Within r²SCAN, Ca6Cr2N6H [R-3] is found to have a volume of 14 Å³/atom.